First-principles data

* MgCu2SiS4 (I-42m), (001) in-plane biaxial strain of +1.5%: r2SCAN static dielectric constant 8.4
* HfSnO4 (C2/c), +1.5% biaxial strain in the (100) plane, other dimensions held: PBEsol static dielectric constant 23.7
* β-barium fluorozirconate: r²SCAN+D3(BJ) static dielectric constant 10.2
* LaScTa2O8 (C2), (100) in-plane biaxial strain of -3%: r2SCAN static dielectric constant 27.5
* MgH4O2Cl2 (C2/m): r2SCAN static dielectric constant 5.7
* SrAgSCl (P4/nmm), -1.2% uniaxial strain parallel to [001]: PBEsol (remark: doubtful) static dielectric constant 26.2
* YCuSTe (R-3m): PBEsol (remark: doubtful) static dielectric constant 19.2
* Cs2CaCd2S4 (C2/m), -1.2% uniaxial strain along [100]: r2SCAN static dielectric constant 10.3
* RbCaH2F (P4/mmm), +1.6% uniaxial strain parallel to [100]: r2SCAN static dielectric constant 11.0
* Mg2CdZnTe4 (Cm), +1.5% uniaxial strain parallel to [010]: r2SCAN static dielectric constant 8.9
* LuSc3S4F4 (I4mm), ε_biax = +2.25% in the (110) plane, all other strains zero: PBEsol (remark: doubtful) static dielectric constant 25.8
* Mg2Zn4S5Te (P3): PBEsol static dielectric constant 9.0